[GGA-PBE] KNaTaNbO₆ (Pmmm): avg. distance from K to its 12 NNs = 2.838 angstrom